Calculated properties

Q: What does DD-PBE0 on HSE06 geometries give for a Li_C center in C in Fd-3m, #227 (charge -1, spin 1, about Cs symmetry, nucleus: C with 4 C at 1.49 to 1.55 Å, 1.49 Å from the atom with the most spin, mean of 2 alike)?
A: The ¹³C Fermi contact term a is -6.96 MHz, the axial component b of the carbon-13 hyperfine tensor (A∥ = a + 2b) is 0.93 MHz and the atomic spin population (Voronoi partitioning) is 0.001 electrons.

Q: What does DD-PBE0 on HSE06 geometries give for a Fe_Si center in β-SiC (3C polytype, charge +1, spin 1/2, about D2d symmetry, nucleus: C with 1 Fe at 1.89 Å and 3 Si at 1.91 to 1.92 Å, 1.89 Å from the atom with the most spin, mean of 4 alike) (remark: the ground state is unsure; may be spin-contaminated)?
A: The ¹³C Fermi contact term a is -25.3 MHz, the axial component b of the carbon-13 hyperfine tensor (A∥ = a + 2b) is -5.93 MHz and the atomic spin population (Voronoi partitioning) is -0.077 electrons.